DFT results

crystal & symmetry & case & method & remark & maximum site-projected spin moment [μB] \\
\hline
La$_2$ZnVO$_6$ & R$\bar{3}$ & (11$\bar{2}$0) face, 11.1 Å thick layer & r2SCAN & doubtful: the result may have an error that comes from the set-up or the analysis & 0.822 \\
NiRhF$_6$ & R$\bar{3}$ & O-on-F substitution, doped with 16.7% oxygen & r2SCAN & - & 1.582 \\
BaCoF$_6$ & R$\bar{3}$m & - & r2SCAN & - & 3.474 \\
GdSeO$_3$Cl & Pnma & - & HSE06 & - & 6.920 \\
InMnI3 & - & (110) film, about 8 Å thick (on the ordered crystal's own axes) & PBEsol & not the ground state & 4.329 \\
Ca$_2$RuCuO$_6$ & R3 & - & WC & - & 0.860 \\
CuCr2O4 & I41/amd & Ni substituting for Cu, 1 in 4 & r2SCAN & - & 2.517 \\
rhombohedral Mg₂CoWO₆ & R3 & - & r2SCAN & - & 2.579 \\
RbIrPoO6 & P312 & - & HSE06 & - & 1.119 \\
FrRbMnF$_6$ & F$\bar{4}$3m & (110) face, 9.4 Å thick layer & HSE06 & - & 2.659 \\
NiAgF2 & R-3m & (11-20) surface, 7.3 Å film & PBEsol & - & 1.645 \\
orthorhombic La$_2$CoO$_4$ & - & N-on-O substitution (6-fold site), 1 in every 16 substituted & HSE03 & - & 2.561 \\
Ti$_2$Nb$_2$Mo$_2$CoCu & P$\bar{4}$m2 & - & optB88-vdW & doubtful: the smearing may have much effect on the result & 0.002 \\
Ba$_3$Rh$_2$BiO$_9$ & P$\bar{3}$m1 & - & TM & - & 0.852 \\
VTaO$_4$ & P2$_1$/c & (010) face, 4.7 Å thick layer & HSE06 & - & 1.610 \\
SrVO$_3$ & P2$_1$/m & - & HSE06 & - & 0.803 \\
CuSiO3 & Pmma & - & mBEEF & not the ground state & 0.717 \\
CuZn$_2$P$_2$O$_8$ & P$\bar{1}$ & (001) face, 18.4 Å thick layer & PBEsol & - & 0.624 \\
H$_2$MnOCl$_2$ & Pnma & (100) face, 8.9 Å thick layer & HSE06 & doubtful: the result may have an error that comes from the set-up or the analysis & 4.442 \\
Na₂UI₆ & R3̄ & 2D form, 1 layer & HSEsol & - & 2.052 \\
PbFCl-type HoSF & - & (100) face, 3.7 Å thick layer & r2SCAN & - & 3.923 \\
KFeFCl$_2$ & P4/mmm & - & PBEsol & - & 3.260 \\
SrBi$_2$Al$_2$O$_7$ & R32 & Si-on-Al substitution, 1 in every 8 substituted & r2SCAN & - & 0.022 \\
Fe2Co3Ge & P-3m1 & neutral Ge vacancy, 36-atom cell & r2SCAN+rVV10 & - & 3.079 \\